Simulation summary

1. reaction Rh(cod)(Cp)* + H* → Rh(cod)* + CpH* on Rh(211), cod: 1,5-cyclooctadiene: harmonic transition-state theory on RPBE//rev-vdW-DF2 (remark: an adsorbate's ring lies on the surface, and has nearly left its metal; the saddle is only one stage's, and another may be higher; a lower path, on which other bonds change too, may exist; DFT didn't follow the whole path) log10 of the forward rate constant in s⁻¹ (200 °C, per site at unit coverages) 5.0, log10 of the forward rate constant in s⁻¹ (300 °C, per site at unit coverages) 6.5, log10 of the forward rate constant in s⁻¹ (400 °C, per site at unit coverages) 7.4
2. the reaction HCOOH* → CHOH* + O* on Ir(211) precovered with 1.6 (EtCp) per nm², 1.82 nm² cell: harmonic transition-state theory on RPBE//rev-vdW-DF2 log10 of the forward rate constant in s⁻¹ (200 °C) 4.7, log10 of the forward rate constant in s⁻¹ (300 °C) 6.1, log10 of the forward rate constant in s⁻¹ (400 °C) 7.0, log10 of the backward rate constant in s⁻¹ (300 °C, per site at unit coverages) -0.4